Calculations on the band of the Hf-N stretch of N bonded to two C and Hf (mixed with the rock of CH3 bonded to N; symmetric N-C stretch of CH3 bonded to N; 2 modes per cell) at the reacting site after the step S-H* + Hf(NMe2)4 → S-Hf(NMe2)3* + HNMe2 on SH/H-terminated Ge(100)-(2×1) (one of each per dimer, all SH on the same side of the dimer row) (1.3 nm² cell) with r²SCAN+rVV10 (remark: the product may have lower forms) yield an intensity-weighted mean harmonic frequency of 544 cm⁻¹ and a harmonic frequency with H replaced by D of 483 cm⁻¹. Calculations on the band of the rock of CH3 bonded to Si (mixed with the antisymmetric Si-C stretch of CH3 bonded to Si; the 2nd highest in wavenumber of 3 such; 2 modes per cell) at the reacting site after the step O-H* + SiMe3(NMe2) → O-SiMe3* + HNMe2 on α-quartz SiO2(0001) with 9.7 geminal silanols per nm² (1.4 nm² cell) with rev-vdW-DF2 (remark: such values missed their lab check in r2SCAN+rVV10; the product may have lower forms) yield an intensity-weighted mean harmonic frequency of 748 cm⁻¹. Calculations on the band of the Hf-N stretch of NH2 bonded to Hf (the lower in wavenumber of 2 such; one mode per cell) at the reacting site before the step N-HfCl(NH2)2* + NH3 → N-Hf(NH2)3* + HCl (earlier: HfCl4 binds at N-H and loses Cl as HCl, then NH3 replaces the grafted group's Cl with NH2, releasing HCl (twice)) on β-Si$_3$N$_4$(0001) with 6.0 NH$_2$/nm² and 6.0 NH/nm² (1.5 nm² cell) with r²SCAN+rVV10 (remark: such values missed their lab check in r2SCAN+rVV10; less sure, as it couples to atoms that were held) yield a harmonic frequency of 486 cm⁻¹. Calculations on the band of the C-O stretch of CO bonded to Ru (one mode per cell) at the reacting site after the step Ni(CO)4 → Ni(CO)3* + CO* on Ru(0001) (clean) (1.0 nm² cell) with rev-vdW-DF2 (remark: such values missed their lab check in r2SCAN+rVV10; the product may have lower forms) yield a harmonic frequency of 1975 cm⁻¹. Calculations on the band of the skeletal bend at C bonded to Mo and O (mixed with the skeletal bend at Mo bonded to five C and O; the 3rd highest in wavenumber of 4 such; one mode per cell) at the reacting site after the step Mo(CO)6 → Mo(CO)5* + CO on ($\bar{1}$11) facet of monoclinic HfO$_2$ hydroxylated to 2.3 terminal and 2.3 bridging OH sites per nm² (1.3 nm² cell) with PBEsol (remark: such values missed their lab check in r2SCAN+rVV10; the product may have lower forms) yield a harmonic frequency of 390 cm⁻¹. Calculations on the band of the bend of CH bonded to two C and O (mixed with the umbrella of CH3 bonded to C; 2 modes per cell) at the reacting site before the step O-AlMe(OiPr)* + H2O → O-Al(OH)(OiPr)* + CH4 (earlier: AlMe2(OiPr) monomer binds at O-H and loses Me as CH4) on a-InGaZnO$_4$ surface at a coverage of 6.9 OH/nm² (1.2 nm² cell) with r²SCAN+rVV10 (remark: such values missed their lab check in r2SCAN+rVV10; one small patch, and a learned potential made the glass) yield an intensity-weighted mean harmonic frequency of 1374 cm⁻¹ and a harmonic frequency with H replaced by D of 1063 cm⁻¹. Calculations on the band of the C-C stretch of CH3 bonded to C (one mode per cell) at the reacting site after the step O-SiMe3* + ZnEt2 → O-ZnEt* + SiMe3Et (earlier: SiMe3(NMe2) binds at O-H and loses NMe2 as HNMe2) on hydroxylated α-Al$_2$O$_3$(0001) surface with 15.3 bridging OH groups per nm² (1.4 nm² cell) with r²SCAN+rVV10 (remark: such values missed their lab check in r2SCAN+rVV10; the product may have lower forms) yield a harmonic frequency of 1008 cm⁻¹ and a harmonic frequency with H replaced by D of 881 cm⁻¹. With r²SCAN+rVV10, we obtain for the band of the symmetric Si-C stretch of CH3 bonded to Si (one mode per cell) at the reacting site after the step SiMe3(NMe2) → SiMe3* + NMe2* on Mo(110), with half a layer of O in threefold hollows (2×1) (1.1 nm² cell) (remark: such values missed their lab check in r2SCAN+rVV10; the product may have lower forms) a harmonic frequency of 626 cm⁻¹ and a harmonic frequency with H replaced by D of 559 cm⁻¹. Calculations on the band of the twist of SiH2 bonded to Cl and Ge (one mode per cell) at the reacting site after the step SiH2Cl2(g) → SiH2Cl* + Cl* (at two bonded surface atoms (bare Si and bare Ge)) on otherwise H-passivated (110) surface of Si (1.3 nm² cell) with r²SCAN+rVV10 (remark: the product may have lower forms) yield a harmonic frequency of 709 cm⁻¹ and a harmonic frequency with H replaced by D of 505 cm⁻¹.